At the r²SCAN+D4, with independent particles level, Ta2Nb2C3S2 (No. 164) shows a k_film(248 nm) of 1.90 and a n (film, λ = 248 nm) of 2.79.